Computed values

[PBE+D3] tetragonal Ge2SiN4 (space group No. 122), Sb dopant on a Ge site (Sb_Ge), 1 out of 8 (remark: doubtful: the moment doesn't fit the electron count, so bands are partly filled on this k-mesh): total magnetic moment per cell = 0.626 Bohr magnetons, largest on-site spin moment = 0.134 Bohr magnetons
[r2SCAN] orthorhombic ordered NiGe0.25Si0.75 (space group No. 25), As dopant on a Si site (As_Si) (next to 6 Ni and 4 Si), 16.7% As doping: average DOS within approximately ±0.4 eV of the Fermi level = 0.355 states/eV per atom
[r2SCAN+rVV10] NaLiTaNbO6 (space group R3), neutral O interstitial, 40-atom cell: calculated widest gap in the density of states around E_F = 3.361 eV, calculated E_LUMO − E_HOMO = 3.361 eV
[PBE] (0001) hexagonal Mn3Sn surface (space group No. 194), 4.3 Å slab (remark: doubtful): E_surf = 1.5 J m-2